Crystal	Space group	Case	Theory	Remark	Result
hexagonal BiPt2Sb (10-11)	P-6m2	-	r²SCAN+rVV10	-	surface energy per unit area 1.00 J/m^2
cubic Pt7Co	Fm-3m	-	r2SCAN	-	net magnetization 0.59 μB per atom
hexagonal ReTiB	P-62m	-	r2SCAN	-	elastic shear modulus 147 GPa; Young's modulus E 374 GPa
tetragonal W5Nb4	I4/mmm	-	r2SCAN	-	elastic shear modulus 92 GPa; Young's modulus E 246 GPa
orthorhombic IrNiGe2	Pmc2_1	-	r2SCAN	-	volume per atom 14.5 Å^3/atom
monoclinic Re2Pr3O10	C2/m	-	r²SCAN+rVV10	-	ΔE_f -2.85 eV atom⁻¹
SmAg2Si2	I4/mmm	-	r2SCAN	-	density ρ 7.47 g/cm³; E_hull (compound itself excluded from the hull) -25 meV per atom; density of states at the Fermi level 0.20 per eV per atom
monoclinic SrGeSe2	P2_1/c	-	r2SCAN	-	ΔE_f -1.28 eV atom⁻¹
bcc Sm (100)	-	-	r2SCAN	-	surface energy per unit area 0.77 J/m^2
tetragonal Cd4TeSe3	I-42m	carriers: holes	HSE06 with spin-orbit coupling where it matters, averaged at 300 K, over all directions	-	direction-averaged hole mass from HSE06 0.69 m₀
Y5Co2B6	R-3m	element: Y	r2SCAN	-	average Y 3d5/2 screening shift 0.28 eV
orthorhombic Al7Fe5Y	Imm2	-	r2SCAN	-	elastic shear modulus 86 GPa; Young's modulus E 208 GPa
tetragonal Al4Fe5Tc	P4/mmm	-	r2SCAN	-	elastic shear modulus 72 GPa; Young's modulus E 181 GPa
monoclinic Li5GeAs3	C2/c	-	r²SCAN+rVV10	-	elastic shear modulus 27 GPa; Young's modulus E 64 GPa
tetragonal Ti8Sb	I4/mmm	-	r2SCAN	-	net magnetization 0.00 μB per atom
HT-PtTiGe (210)	Pnma	-	r2SCAN	-	workfunction 4.59 eV
SnBr2F2	C2/c	-	the study of doping limits (r²SCAN+rVV10, against HSE06's band edges)	-	depth of the n-type pinning level below the bottom of the conduction band 0.05 eV
Sc7In8RuF48	R-3	-	r2SCAN	-	bulk modulus K 16 GPa
monoclinic Pb4(CO3)Cl6·H2O (001)	P2_1/m	-	HSE06, as a correction to r²SCAN+rVV10	-	HSE06 ionisation potential (IP) 7.55 eV
monoclinic AlGa7Gd24O48	Cm	-	r2SCAN	-	ΔE_f -3.38 eV atom⁻¹
tetragonal Pd4Fe (121)	I4/m	-	r2SCAN	on (121), with the saddle 0.52 eV below the gas	dissociative adsorption barrier of gas-phase H2S (r2SCAN) 0.00 eV
monoclinic ZnPbB2O5	C2	-	r²SCAN+rVV10	-	elastic shear modulus 23 GPa; Young's modulus E 61 GPa
WC-type VN	P-6m2	(20-21) surface	r2SCAN	-	surface energy per unit area 3.24 J/m^2
La4Sb2Te	I-42d	-	r²SCAN+rVV10	-	volume per atom 32.0 Å^3/atom
Y2MgGe2	P4/mbm	(210) surface	PBEsol	-	surface energy per unit area 1.43 J/m^2
tetragonal Al6Ga2Fe	I4/mmm	-	r2SCAN	-	average formation energy E_f for a vacancy set 0.26 eV
rhombohedral CoAgS2	R-3m	-	r2SCAN	-	ΔE_f -0.40 eV atom⁻¹
Ba2LaAg5S6	C2/m	-	HSE06	-	calculated direct band gap 2.39 eV; calculated band-gap energy (incl. SOC) 2.20 eV
tetragonal Ga2SiTe	I-42d	I interstitial (I_i)	r²SCAN+rVV10	may include the filling of a band, with the framework broken	binding energy of an extra iodine atom to the host lattice -2.90 eV
hexagonal Pt3Ir3Zr10 (0001)	P-62m	-	RPBE	-	adsorption energy of atomic hydrogen at the GGA-RPBE level -0.98 eV
BaAg2Ge2	I4/mmm	-	PBEsol	-	elastic shear modulus 36 GPa; Young's modulus E 93 GPa
monoclinic ErK3F6	P2_1/c	-	r2SCAN	-	volume per atom 18.2 Å^3/atom